Calculated properties

AlTeBr (Pca21), orbitals: Al Br Te by r²SCAN+rVV10 -> Te p-projected share of the highest occupied states of the isolated monolayer 62 %, Al s contribution to the monolayer conduction band minimum 31 %, Al p-orbital character of the CBM in the freestanding monolayer 26 %, Br s contribution to the monolayer conduction band minimum 1 %, Br p-orbital character of the CBM in the freestanding monolayer 6 %, Te s contribution to the monolayer conduction band minimum 5 %